DFT results

Within PET-OMat-S (machine-learned potential), HgMgS<sub>4</sub>Zn<sub>2</sub> (R3m, #160) is found to have a bulk modulus of 59 GPa.

Sr<sub>3</sub>Bi<sub>2</sub> (tristrontium dibismuthide) (R-3, #148) was studied in optB88-vdW (remark: doubtful: it includes the strain energy of another functional's geometry), where its formation energy equals -0.99 eV per atom.

Within r2SCAN+rVV10, Ti12CuNi3 (I4/mmm) is found to have a density of states within about 0.4 eV of the Fermi level of 1.116 states/eV per atom and an energy of mixing from Ti3Cu and Ti3Ni in the P4/mmm structure of 8.449 meV/atom.

A neutral V<sub>Co</sub> center (site 3 of 3) in Co<sub>2</sub>RhW (Amm2, #38) (32 atoms per supercell) was studied in HSE, where its density of states within about 0.4 eV of the Fermi level equals 0.382 states/eV per atom, its spin polarisation near the Fermi level equals 12.92 %, its net spin moment of the cell equals 17.78 μB and its largest spin moment on one atom equals 1.793 μB.